Simulation summary

According to HSE, Na$_{3}$NiO$_{2}$ (P4$_{2}$/mnm, #136) (↑↓↑↓ spin stacking of (001) planes) (remark: doubtful: it includes the strain energy of another functional's geometry) has an energy relative to the ferromagnetic start of 0.18 meV per Ni atom.

According to GGA-PBEsol, 2H-GaSb has a bulk modulus of 51 GPa. When GaSb (F-43m) is measured, the bulk modulus is 56.43 GPa.